Computed values

A neutral missing In atom (v_In) (site 1 of 4) in In9Sn2Bi [P4/mmm, #123] (24-atom supercell) was studied in DFT-PBEsol, where its electronic density of states near the Fermi level (within about 0.4 eV) equals 0.535 states/eV per atom.
CuMn2Ge2 [Pmma, #51] was studied in DFT-HSE06, where its electronic density of states near the Fermi level (within about 0.4 eV) equals 0.354 states/eV per atom, its spin polarisation near the Fermi level equals -20.29 % and its maximum site-projected spin moment equals 3.700 μ_B.
Neutral antisite Al on the Ga sublattice (Al_Ga) in BaZnGa2Al [I-4m2, #119] (25-atom supercell) was studied in r2SCAN+D3(BJ)+SOC, where its electronic density of states near the Fermi level (within about 0.4 eV) equals 0.319 states/eV per atom.
A neutral missing Pt atom (v_Pt) in Pt2Te3 [R-3c, #167] (30-atom supercell) was studied in DFT-HSE06, where its electronic density of states near the Fermi level (within about 0.4 eV) equals 0.379 states/eV per atom.